Within PBE0-D3(BJ), gaseous SiCl4(thf) (thf: tetrahydrofuran) is found to have a dipole moment of 2.27 D, an E_HOMO of -7.23 eV, a computed HOMO/LUMO gap, ΔEH-L of 6.52 eV, an E_ZPVE of 329.1 kJ/mol, a standard molar entropy S°_m(298 K) of 493 J/(mol K) and a calculated harmonic wavenumber of the strongest IR absorption band of 600 cm⁻¹.
One CO molecule in a-SiC:H with 42 at.% H (modeled as Si40C44H60) (deepest energy well in a single cell, centered 2.43 Å from the closest atom of the undisturbed matrix, with a closest contact of 2.40 Å between C and H) was studied in r²SCAN+rVV10 (remark: not checked against measurements; the glass is a bond-switching model; for the intact gas, which may also react with the glass), where its gas insertion energy E_ins (w.r.t. the free gas, negative for binding) equals -0.24 eV and its vibrational zero-point contribution to the solution energy E_sol equals 0.03 eV.
the aqueous conversion of [WO2(H3SiO4)(OH)(H2O)2] (distorted octahedral, singlet, ligand bound by 1 O, protonated at O ×3) to [WO2(H3SiO4)(OH)(H2O)] (trigonal bipyramidal, singlet, ligand bound by 1 O, protonated at O ×3) (balanced by liquid water; ligand, in any protonation state: silicate) was studied in ωB97M-V/SMD//B3LYP-D4 with no outer waters (remark: not checked against measurements), where its ΔG⦵ at 25 °C equals 13.2 kJ/mol.
Within CCSD(T)//ωB97X-D3(BJ), the gas-phase ion-pair formation e⁻ + SnMeI3 → SnMeI2⁺ + I⁻ + e⁻ (remark: not checked against measurements) is found to have a thermochemical threshold at 0 K of 6.82 eV.
A Si atom (bonded to 1 H at 1.55 Å, 1 O at 1.68 Å and 3 Si at 2.36 to 2.58 Å; bonded to the added H; 0.6 Å into the Si0.75Ge0.25 from the interface) at interstitial H (charge -1; 0.2 Å into the amorphous SiO2 from the interface) in a stack of SiO2 on Si0.75Ge0.25(001) strained to Si was studied in HSE06 ΔSCF (remark: atoms' shifts narrowly missed their lab check; one small model of the interface; the alloy is an ordered stand-in; the frozen core made Si's shifts 12% too large in test molecules), where its ΔEB(Si 2p) with respect to the mean EB inside the Si0.75Ge0.25 without the defect equals 0.22 eV.
An O monovacancy adjacent to H at an interstitial site in monoclinic HfO2 (charge -2, spin 1/2, on the O site with 4 Hf at a mean 2.20 Å, about C1 symmetry, nucleus: Hf with 1 H at 1.96 Å and 6 O at 2.10 to 2.31 Å, 3.22 Å from the atom with the most spin) was studied in DD-PBE0 on HSE06 geometries, where its net unpaired spin inside the atomic Voronoi polyhedron equals 0.151 electrons.
Within optB88-vdW//rev-vdW-DF2, BH2OC(CF3)(CHC(CF3)(O))/Rh(111) (remark: the same calculation in rev-vdW-DF2 missed its lab check on binding energies; a bond is so stretched that an adsorbate may be little more than its pieces; some starts fell apart, so it may be short-lived) is found to have a ΔG of adsorption at 200 °C and a pressure of 10 Pa, harmonic adsorbate model of -0.98 eV, a ΔG of adsorption at 300 °C and a pressure of 10 Pa, harmonic adsorbate model of -0.68 eV and a ΔG of adsorption at 400 °C and a pressure of 10 Pa, harmonic adsorbate model of -0.39 eV.
Within rev-vdW-DF2//r²SCAN+rVV10, the reaction O-H* + HfCl4 → O-HfCl3* + HCl at a full inhibitor layer of 3-hexyne (bound by hexyne + H* → C6H11*; 2.7 per nm²), less one molecule per cell, on amorphous TiO2 with 4.1 OH/nm² (surface cell area 1.46 nm²) (remark: not checked against measurements; an unconfirmed saddle; one patch of a glass that a learned potential made) is found to have an apparent activation energy relative to the separated reactants of -1.06 eV, an activation energy Ea referenced to the adsorbed state of 0.84 eV and an ETS(inhibited) − ETS(uninhibited), each at its best site of 0.12 eV.
dissociative ionization of gaseous SiH3(CF3) to SiH3⁺ + CF3 + 2e⁻ by electron impact was studied in B2GP-PLYP-D3(BJ)//ωB97X-D3(BJ) (remark: not checked against measurements), where its thermochemical threshold at 0 K equals 11.57 eV.
tetragonal (P42/nmc) ZrO2 with Al on 3.12% of the cation sites and Ta on 3.12% of the cation sites (stress-free, one quasi-random Zr30AlTaO64 cell) was studied in DFT-r2SCAN (remark: not checked against measurements), where its min(apc, bpc, cpc) equals 5.083 Å, its intermediate axis length of the pseudocubic unit cell equals 5.083 Å and its longest pseudocubic axis equals 5.244 Å.
phosphorus- and nitrogen-doped TiO2 anatase (1 P in place of titanium and 1 N in place of oxygen in 8 formula units) (stress-free P1 structure, lowest-energy arrangement identified, parent anatase axes, a ≤ b) was studied in r²SCAN+rVV10 (remark: not checked against measurements; the cell is polar, so this may be a frozen ferroelectric's response; includes local shifts around the defects), where its ionic dipole moment per unit volume from formal charges equals 20.1 μC/cm2.
The reaction Si2H5* + H* → SiH2* + SiH4(g) (elimination from an adsorbed fragment; the group's SiH3 leaves with the other site's H, and its Si atom bonds to that site) at two bonded surface atoms (Si-Si2H5 and Si-H) on otherwise H-terminated Si(110) (cell area 1.25 nm²) was studied in rev-vdW-DF2//r²SCAN+rVV10 (remark: not checked against measurements), where its energy of reaction including desorption of the gaseous product equals 1.64 eV, its reaction energy (to the adsorbed products, before desorption) equals 1.45 eV and its E_des of the gas-phase product equals 0.19 eV.
A Ga atom (bonded to 4 O; 2.80 Å from the defect) at interstitial H (charge -1; as a hydroxyl; nearest metals Ga at 2.4 Å, Zn at 2.5 Å, Ga at 2.8 Å, Ga at 2.9 Å and In at 3.0 Å) in amorphous mixed oxide of indium, gallium and zinc in the atomic proportions 4:2:3 was studied in HSE06 on r²SCAN geometries (remark: such values missed their lab check; a learned potential made the glass; it may ionize in a larger cell; metals trap two of the electrons, and in HSE06 such forms are almost never as stable as charge +1; includes a lasting rearrangement of the glass), where its NQCC C_Q for Ga-71 equals 13.3 MHz.
the gas-phase dissociative electron attachment e⁻ + ScH(OMe)2 → ScH(OMe) + OCH3⁻ was studied in r²SCAN-D4//ωB97X-D3(BJ) (remark: not checked against measurements), where its thermochemical threshold at 0 K equals 3.47 eV.
A Cl atom (bonded to 3 Cu of the surface) of reacted ClF (split into F (on Cu) and Cl (on Cu)) on uncovered (111) face of copper (1.14 nm⁻² coverage) was studied in r²SCAN+rVV10 (remark: other products may be lower), where its minimum Cl–Cu bond distance to the substrate equals 2.34 Å, its d_max(Cl–Cu_surf) equals 2.39 Å and its vertical distance above the highest heavy atom of the adsorbate-free surface equals 1.9 Å.
An O atom (bonded to 2 Si at 1.62 to 1.65 Å with an angle of 134°; 3.0 Å from the defect's centre; 1.4 Å into the amorphous SiO2 from the interface) at a Si dangling bond (backed by two Si and one Ge, a centre of the Pb family) with B in place of the Si (charge 0; 1.2 Å into the Si0.5Ge0.5 from the interface) in a stack of SiO2 on Si0.5Ge0.5(001) biaxially strained to the Si lattice constant was studied in PBEsol ΔSCF on HSE06 geometries (remark: atoms' shifts narrowly missed their lab check; one small model of the interface; the alloy is an ordered stand-in), where its O 1s core-level shift relative to the same atom in the defect-free structure equals -0.07 eV, its initial-state O 1s binding energy shift relative to the same atom in the defect-free structure equals -0.06 eV and its O 1s chemical shift due to final-state effects, relative to the same atom in the defect-free system equals -0.01 eV.
Within transition-state theory on optB88-vdW//r²SCAN+rVV10, the reaction CH3SO3* → CH3* + SO2* + O* at a full inhibitor layer of methanesulfonic acid (bound by MeSO3H → CH3SO3* + ½ H2; 6.1 per nm²) on clean (110) facet of W (surface cell area 1.48 nm²) (remark: r2SCAN+rVV10 missed its lab check on layers' densities and losses; other bonds change too; with estimated vibrations) is found to have a log10 of the first-order rate constant of the forward reaction in s⁻¹ at 250 °C of 1.3.
A Zn atom (bonded to 4 O; to 5 O without the defect; 2.58 Å from the defect) at an O vacancy holding one H (charge -1; as H on metal; the missing O was bonded to 1 In, 2 Ga and 1 Zn; nearest metals Ga at 1.6 Å, In at 1.8 Å, Ga at 2.1 Å, Zn at 2.6 Å and Zn at 3.6 Å) in amorphous mixed oxide of indium, gallium and zinc in the atomic proportions 1:2:1 was studied in DFT-r2SCAN (remark: not checked against measurements; a learned potential made the glass; metals trap two of the electrons, and in HSE06 such forms are almost never as stable as charge +1; without the cell's charged background, about 0.2 eV higher per unit of positive charge; with the core hole its sign may differ), where its initial-state Zn 1s binding energy relative to the average for zinc in the defect-free film equals 0.12 eV and its initial-state Zn 1s core-level binding energy shift relative to the same atom in the defect-free structure equals 0.26 eV.
An O atom (bonded to 2 Ga and 1 Zn; 2.79 Å from the defect) at an O vacancy holding one H (charge +1; as H on metal; the missing O was bonded to 3 Ga; nearest metals Ga at 1.9 Å, Ga at 2.4 Å, Ga at 2.6 Å, Ga at 3.0 Å and Zn at 3.3 Å) in amorphous Ga-Zn-O with Ga:Zn = 2:1 was studied in DFT-r2SCAN (remark: not checked against measurements; a learned potential made the glass; includes a lasting rearrangement of the glass; without the cell's charged background, about 0.2 eV higher per unit of positive charge; with the core hole its sign may differ), where its initial-state O 1s binding energy relative to the average for oxygen in the defect-free film equals -0.69 eV and its initial-state O 1s core-level binding energy shift relative to the same atom in the defect-free structure equals -0.21 eV.
The etch reaction ZrF4(s) + H2(g) → ZrHF3(g) + HF(g) of periodic bulk crystal of ZrF4 in C2/c was studied in HSE06-D3(BJ)//r²SCAN+rVV10 (remark: only r2SCAN+rVV10 has a lab check's verdict), where its overall reaction energy per removed atom equals 4.35 eV.
Within r²SCAN+rVV10, a vacancy of Mo in free-standing monolayer MoS2 (2H) under 2% biaxial compression (remark: not checked against measurements) is found to have a neutral defect formation energy referenced to bcc Mo of 7.55 eV, a neutral defect formation energy (Mo-rich) of 7.55 eV and a neutral defect formation energy (S-rich) of 4.82 eV.
polar orthorhombic (Pca21) HfO2 with Sr on 6.25% of the cation sites and compensating vacancies on 3.12% of the O sites, with the dopants filling adjacent cation planes in turn, normal to the polar phase's c axis (stress-free, Hf30Sr2O62 cell, single domain, axis 1 the long one and 3 along the polarization as counted from fluorite) was studied in DFT-HSE06 (remark: not checked against measurements), where its stiffness matrix element C11 equals 354 GPa, its stiffness matrix element C22 equals 370 GPa, its stiffness matrix element C33 equals 385 GPa, its stiffness matrix element C23 equals 122 GPa, its stiffness matrix element C13 equals 107 GPa and its stiffness matrix element C12 equals 134 GPa.
Randomly placed Si atoms on Mo sites in Mo3Si in Pm-3n (3.1 per 100 lattice sites, or 4% of the Mo sites) was studied in r²SCAN on PBEsol geometries, where its Fermi-level DOS per atom equals 0.47 states/(eV atom).
Within HSE06 on r²SCAN geometries, an In atom (bonded to 6 O; 3.28 Å from the defect) at interstitial H (charge -1; as H on metal; nearest metals Zn at 1.7 Å, In at 1.9 Å, Zn at 2.5 Å, Zn at 3.2 Å and In at 3.3 Å) in amorphous In-Zn-O with In:Zn = 1:1 (remark: such values missed their lab check, which had only other elements; a learned potential made the glass; usually not the lowest form at this charge) is found to have a nuclear quadrupole interaction constant C_Q(¹¹⁵In) of 156 MHz.